Simulation summary

crystal & space group & system & theory & remark & substitution energy [eV] \\
\hline
SnPt$_4$S$_7$Se$_3$ & P3m1, #156 & Al atom occupying a Pt lattice site (site 3 of 4), 1 in 12 & SCAN+rVV10 & - & -1.23 \\
RuIr$_3$ & I4/mmm, #139 & Fe atom occupying an Ir lattice site (site 2 of 2), 1 in 24 & r2SCAN+rVV10 & doubtful & 0.03 \\
Hf$_3$Zr$_2$TiN$_6$ & P$\bar{3}$m1, #164 & C atom occupying a N lattice site (site 2 of 3), 1 in 24 & DFT (PBEsol) & - & 1.65 \\
rock-salt HfC & - & Li atom occupying a Hf lattice site, 1 in 16 & DFT (PBEsol) & - & 6.10 \\
CuSiO$_3$ & Pmma, #51 & Pt atom occupying a Cu lattice site, 1 in 6 & MS1 & not the ground state; doubtful: it includes the strain energy of another functional's geometry & 1.92 \\
CsKNa2Te2 & P4mm & Br substituting for Te (site 2 of 2), 1 in 8 & SCAN & doubtful: it includes the strain energy of another functional's geometry & 0.41 \\
Ti$_6$Al$_7$ & R$\bar{3}$m, #166 & Ga atom occupying an Al lattice site (6-fold site), 1 in 28 & MACE-MPA-0 (machine-learned potential) & - & 0.04 \\
Hf3Si3N8 & C2 & In substituting for Si (site 2 of 2), 1 in 6 & DFT-LDA & doubtful: it includes the strain energy of another functional's geometry & 2.50 \\
Zr$_3$IrRhAuZn$_3$ & P3, #143 & Fe atom occupying an Ir lattice site, 1 in 6 & HSE06 hybrid DFT & doubtful: it includes the strain energy of another functional's geometry & 3.13 \\
Ca2Ga2O5 & Ima2 & Cu substituting for Ga (6-fold site), 1 in 8 & PET-OMat-S (machine-learned potential) & - & 3.59 \\
Hf$_5$N$_2$ & P$\bar{1}$, #2 & Bi atom occupying a Hf lattice site (site 3 of 3), 1 in 20 & MACE-MPA-0 (machine-learned potential) & - & 3.57 \\
Rb$_2$ZrCl$_2$I$_4$ & C2/m, #12 & Hf atom occupying a Zr lattice site, 1 in 4 & r2SCAN meta-GGA & - & 0.07 \\
In2Te3 & Cm & As substituting for Te (3-fold site), 1 in 21 & SevenNet-l3i5+D3(BJ) (machine-learned potential) & - & 0.55 \\
RuPt & P4/nmm, #129 & Al atom occupying a Pt lattice site, 1 in 16 & HSE06 hybrid DFT & - & -1.94 \\
Mo$_2$Ir$_5$Pt & Amm2, #38 & Nb atom occupying a Mo lattice site (site 2 of 2), 1 in 8 & r2SCAN+SOC & doubtful: it includes the strain energy of another functional's geometry & -1.37 \\
Ca$_3$Ag$_8$ & Im$\bar{3}$m, #229 & Au atom occupying an Ag lattice site (6-fold site), 1 in 32 & DFT (PBEsol) & - & -0.55 \\
rock-salt ScS & - & O atom occupying a S lattice site, 1 in 16 & MACE-MPA-0 (machine-learned potential) & - & -1.32 \\
Al$_5$B$_2$P$_2$As$_5$ & R3m, #160 & In atom occupying an Al lattice site (site 2 of 5), 1 in 15 & r2SCAN meta-GGA & - & 0.96 \\
2H β-GaSe & - & C atom occupying a Se lattice site, 1 in 16 & DFT-LDA & doubtful: it includes the strain energy of another functional's geometry & 4.33 \\
ZrTiMoCu & F-43m & Mg substituting for Ti, 1 in 8 & HSE06 hybrid DFT & doubtful: it includes the strain energy of another functional's geometry & 1.04 \\
TaNi$_8$ & I4/mmm, #139 & Co atom occupying a Ni lattice site (next to 11 Ni and 1 Ta), 1 in 24 & r2SCAN meta-GGA & - & 0.16 \\
Nb$_2$GaC MAX phase & P6$_3$/mmc, #194 & Pt atom occupying a Ga lattice site, 1 in 8 & DFT (PBEsol) & doubtful & 0.16 \\
Cd$_3$Zn$_2$Se$_2$Te$_3$ & Cm, #8 & Au atom occupying a Cd lattice site (next to 4 Se), 1 in 9 & r2SCAN meta-GGA & - & 2.30 \\
Ba$_3$SnN & Pm$\bar{3}$m, #221 & Ge atom occupying a Sn lattice site, 1 in 8 & rev-vdW-DF2 & - & 0.50 \\